* triclinic Cs2RbV3F12 (P-1, triclinic): r2SCAN+U electron density of states mass 21 m_e, effective density of conduction states at 300 K 2.4e+21 per cm³, distance to the next conduction band of its spin 0.00 eV, distance to the conduction bottom of the other spin 1.23 eV, hole density of states mass 17 m_e, effective density of valence states at 300 K 1.7e+21 per cm³
* monoclinic C8H10O8 (P2_1/c, monoclinic): DFT-HSE06 calculated band gap 3.0 eV
* monoclinic NaSn(CO3)(PO4) (P2_1/m, monoclinic): DFT-r2SCAN mean Bader basin volume (Na) 10.0 Å³, mean Bader basin volume (Sn) 10.0 Å³, mean Bader basin volume (C) 3.4 Å³, mean Bader basin volume (P) 2.7 Å³, mean Bader basin volume (O) 16.8 Å³
* tetragonal Zr5SnSb2 (I4/mcm, tetragonal): DFT-r2SCAN plasma frequency 2.40 eV, rms Fermi velocity 2.40 ×10⁵ m/s, resistivity times mean free path 23.9 ×10⁻¹⁶ Ω m², lowest plasma frequency 1.86 eV, highest plasma frequency 3.21 eV, resistivity times mean free path along best axis 15.2 ×10⁻¹⁶ Ω m²
* BaPtZn3 (Cmcm): DFT-r2SCAN interband ε2 (0.5 eV) 59, interband ε2 (0.75 eV) 49, interband ε2 (1 eV) 36, interband ε2 (1.25 eV) 24, interband ε2 (1.5 eV) 20, interband ε2 (2 eV) 11
* tetragonal Co3CrN4 (I-42m, tetragonal): DFT-r2SCAN site moments (Cr) -0.61 μB
* orthorhombic ordered PdSn0.5Ge0.5 (Pmn2_1, orthorhombic): DFT-r2SCAN mean Bader charge (Pd) -0.47 e, mean Bader charge (Sn) 0.61 e, mean Bader charge (Ge) 0.33 e
* CoMoO3(SeO3)·H2O (P-1): r2SCAN+U elastic constant (C44) 33.0 GPa, elastic constant (C55) 37.2 GPa, elastic constant (C66) 41.7 GPa, elastic constant (C14) -5.7 GPa, elastic constant (C15) -11.8 GPa, elastic constant (C16) -18.3 GPa
* In2Se5 (I4/m): r2SCAN+rVV10 hole mass (in the ab plane) 0.47 m_e, hole mass (along c) 5.4 m_e
* Y2Mn3Sb3O14 (C2/m): r2SCAN+U magnetisation 0.18 T
* trigonal Cs3Pb2MgBr9 (P-3m1, trigonal): r2SCAN+rVV10 electron density of states mass 0.38 m_e, effective density of conduction states at 300 K 5.8e+18 per cm³, distance to the next conduction band 0.55 eV, hole mass 1.1 m_e, hole density of states mass 3.4 m_e, effective density of valence states at 300 K 1.6e+20 per cm³
* CuInSeS (R3m): DFT-r2SCAN resistivity times mean free path along worst axis 179 ×10⁻¹⁶ Ω m²
* tetragonal Ba2LaFe3O8 (P4/mmm, tetragonal): r2SCAN+U shifted to the HSE06 gap refractive index at long wavelengths 2.18, electronic permittivity 4.73, refractive index at 589 nm 2.27, birefringence at long wavelengths 0.020, birefringence at 589 nm 0.025, onset of direct absorption at 1 per μm 3.10 eV
* Cs5Bi2Te5 (C2/m): r2SCAN+rVV10 energy of formation -0.9 eV/atom
* cubic PdPtCuIn (F-43m, cubic): DFT-r2SCAN reflectance (450 nm) 46 %, reflectance (550 nm) 56 %, reflectance (633 nm) 62 %, reflectance (650 nm) 63 %
* tetragonal La2ZrRh4As3 (P-4m2, tetragonal): DFT-r2SCAN mean Bader charge (La) 1.53 e, mean Bader charge (Zr) 1.48 e, mean Bader charge (Rh) -0.71 e, mean Bader charge (As) -0.57 e
* cubic ordered Ga0.875Al0.125As (F-43m, cubic): GW (G0W0 from r2SCAN) quasiparticle weight at valence top 0.78, quasiparticle weight at conduction bottom 0.79, calculated band gap with spin-orbit coupling 1.45 eV
* tetragonal Mg4Ag5Bi (P4/mmm, tetragonal): DFT-r2SCAN states at Fermi level with spin-orbit coupling 0.33 per eV per atom
* orthorhombic FeOF (Pnma, orthorhombic): r2SCAN+U elastic constant (C11) 142 GPa, elastic constant (C12) 76.5 GPa, elastic constant (C13) 87.2 GPa, elastic constant (C22) 243 GPa, elastic constant (C23) 75.5 GPa, elastic constant (C33) 110 GPa
* orthorhombic BaAuSn2 (Cmcm, orthorhombic): DFT-r2SCAN interband ε2 (3 eV) 13, interband ε2 (5 eV) 5.4
* monoclinic MoNi2Rh6 (C2/m, monoclinic): DFT-r2SCAN mean Bader charge (Mo) 1.01 e, mean Bader charge (Ni) 0.08 e, mean Bader charge (Rh) -0.19 e
* monoclinic CsUOBr4 (C2/m, monoclinic): r2SCAN+rVV10 electrons per atom (filled shells, O 2p) 4.4, band centre from the valence band top (filled shells, O 2p) -3.70 eV, electrons per atom (filled shells, Br 4p) 5.3, band centre from the valence band top (filled shells, Br 4p) -1.69 eV
* Li3PdIn2O6 (C2/m): DFT-r2SCAN energy above hull 80 meV/atom, cohesive energy 4.19 eV/atom, density 5.94 g/cm³
* Zr2BiTe (P21/c): r2SCAN+rVV10 states at the Fermi level per eV per atom of its element (Zr 4d) 1.02, states at the Fermi level per eV per atom of its element (Bi 6s) 0.008, states at the Fermi level per eV per atom of its element (Bi 6p) 0.18, states at the Fermi level per eV per atom of its element (Te 5s) 0.007, states at the Fermi level per eV per atom of its element (Te 5p) 0.085